First-principles data

* ScGaF₆ [Fm3̄m, #225]: r²SCAN atomic volume 14.8 Å3/atom
* Nb3Ag2 [I4/mmm]: HSE06 elastic tensor component C33 204.9 GPa, elastic tensor component C44 58.04 GPa, Voigt-Reuss-Hill Poisson ratio ν_VRH 0.327, longitudinal acoustic velocity (polycrystalline average) 4.936 km s⁻¹, transverse wave speed cT in a polycrystalline solid 2.502 km s⁻¹, Debye characteristic temperature from elastic data 320.8 K
* SrMgAl₄ [P6/mmm, #191], uniaxial [112̄0] strain of +2%, laterally clamped: vdW-DF-cx electronic DOS in a window of about ±0.2 eV centered on the Fermi energy 0.508 states/eV per atom
* ScInAlN₃ [P3m1, #156], +1% isotropic strain within the (0001) plane: GW (G0W0@r2SCAN) calculated minimum direct band gap 3.563 eV
* cubic BaMoO₃, under uniaxial strain of -2% in the [111] direction: PBEsol (remark: without LO-TO splitting) ω_max(Γ) 576 1/cm
* germanium carbide [P4₂/mnm, #136]: GFN1-xTB (tight binding) atomic volume 13.1 Å3/atom
* Cu₆In₂N [Fm3̄m, #225]: r²SCAN bulk modulus B0 127 GPa
* BaAgS2 [P4/mmm]: LDA electronic DOS in a window of about ±0.4 eV centered on the Fermi energy 0.368 states/eV per atom